Computed values

- Ru3Pd2Ge2Si3 in Cmmm, under 4.5 GPa pressure: r2SCAN+D3(BJ) density of states within about 0.2 eV of the Fermi energy 0.266 states/eV per atom